{"formula": "baddeleyite-type hafnia", "case": "Hf-site Li (Li_Hf), charge -2, spin 1/2, about C1 symmetry, nucleus: Hf with 7 O at 2.04 to 2.26 Å, 4.76 Å from the atom with the most spin", "xc": "r2SCAN on HSE06 geometries", "remark": "this charge is never the stable one; the isotropic part lacks core polarization", "A_iso(¹⁷⁷Hf) [MHz]": 0.85, "dipolar ¹⁷⁷Hf hyperfine coupling constant T (A∥ = a_iso + 2T) [MHz]": 0.64}
{"formula": "a regular Si-N bond near the interface of nitrided SiO2 on 4H-SiC(11-20)", "case": "0.8 Å into the 4H-SiC from interface 1, total charge 0, reaction: among the atoms of Si-N + HF, a step that breaks F-H and forms Si-F and N-H", "xc": "HISS", "remark": "one path at one site in one model; a more direct path may be much lower; not checked against measurements", "ETS − EIS [eV]": 1.62, "reverse barrier [eV]": 1.19}